Simulation summary

- Cs4BeAs2 (space group R-3m), on the lattice of Cs4BeP2: hybrid DFT (HSE06) (remark: without LO-TO splitting) highest optical phonon frequency at Γ 805 cm⁻¹
- Y2AsO2 (space group I4/mmm): SevenNet-l3i5 (machine-learned potential) (remark: without LO-TO splitting) highest optical phonon frequency at Γ 551 cm⁻¹
- TaW4 (space group R-3m), biaxial ε∥ = -1%, (11-20) plane: DFT (r2SCAN) (remark: without LO-TO splitting) highest optical phonon frequency at Γ 209 cm⁻¹
- HfRuRhIn (space group F-43m): DFT (r2SCAN) (remark: without LO-TO splitting) highest optical phonon frequency at Γ 200 cm⁻¹
- SrZnTeO5 (space group C2/c): hybrid DFT (HSE06) (remark: without LO-TO splitting) highest optical phonon frequency at Γ 816 cm⁻¹
- Cr2MoVN4 (space group P3m1), +0.8% biaxial strain in the (0001) plane: DFT (PBEsol) (remark: without LO-TO splitting) highest optical phonon frequency at Γ 633 cm⁻¹
- CdAs2 (space group I4_122): PET-OMat-S (machine-learned potential) (remark: without LO-TO splitting) highest optical phonon frequency at Γ 242 cm⁻¹
- Na3SbS2Se2 (space group Fmm2): hybrid DFT (HSE06) (remark: without LO-TO splitting) highest optical phonon frequency at Γ 389 cm⁻¹